compound & method & remark & energy separation to the next level [meV] \\
\hline
Ga-doped Si (2×10¹³ cm⁻³) under +0.32% strain & VASP (r²SCAN) & the next with an even envelope & 23.6 \\
GaAs with 8×10¹⁵ cm⁻³ Si at +0.35% strain & VASP (r²SCAN) & the next with an even envelope & 14.2 \\